{"formula": "KPdH", "sg": "Cmcm", "case": "(100) surface, 10.9 Å film", "xc": "HSE06", "specific surface energy [J m-2]": 0.3}
{"formula": "Au₄In₃Sn₃Sb₂", "sg": "No. 8", "case": "neutral Sn_{Au} (next to 5 In and 3 Sb), 36-atom simulation cell, with respect to the elemental phases", "xc": "HSE06", "remark": "doubtful: it includes the strain energy of another functional's geometry", "E_form [eV]": 1.4}
{"formula": "Au₄InBiSb₂", "sg": "No. 139", "case": "As_{Bi}, site fraction 1/4", "xc": "PBEsol", "density of states N(E) averaged over approximately E_F ± 0.4 eV [states/eV per atom]": 0.453}
{"formula": "Sr₃MgIn₂", "sg": "No. 10", "xc": "MACE-MPA-0 (machine-learned potential)", "volume per atom [Å^3/atom]": 35}
{"formula": "LiGeBiTe₃", "sg": "No. 156", "case": "(11-20) face, t_film = 4.3 Å", "xc": "PBEsol", "ionization potential [eV]": 4.7}
{"formula": "BaPdGe2", "sg": "R-3m", "case": "(11-20) surface, 6.4 Å film", "xc": "PBEsol", "WF [eV]": 3.4}
{"formula": "KTbS₂", "sg": "No. 166", "xc": "TASK", "maximum site-projected spin moment [μB]": 5.798}
{"formula": "WNi₃", "sg": "No. 139", "case": "(100) face, t_film = 3.5 Å", "xc": "r²SCAN", "WF [eV]": 5.0}
{"formula": "InAu2Sb", "sg": "Pm", "case": "Cd substituting for In, 1 in 8", "xc": "PBEsol", "ΔE_sub [eV]": 0.2}
{"formula": "chalcopyrite CuGaSe2", "sg": "I-42d", "case": "Cd substituting for Cu, 25% Cd", "xc": "r²SCAN", "unit-cell parameter a [angstrom]": 5.725, "c [angstrom]": 11.38, "mean dopant–neighbour distance over the 4 closest atoms [angstrom]": 2.640, "ΔV/V (per-atom volumes) [%]": 6.908}
{"formula": "TiNi6Zn", "sg": "P4/mmm", "case": "Cu substituting for Ni (site 2 of 2), 1 in 24", "xc": "PBEsol", "density of states N(E) averaged over approximately E_F ± 0.4 eV [states/eV per atom]": 0.957, "spin polarization ratio near the Fermi energy [%]": -11.55, "maximum site-projected spin moment [μB]": 0.124}
{"formula": "PtSe2Br2", "case": "sheet", "xc": "HSE06", "unit-cell parameter a [angstrom]": 3.787, "lattice constant b [angstrom]": 4.659, "thickness excluding van der Waals radii [angstrom]": 4.663}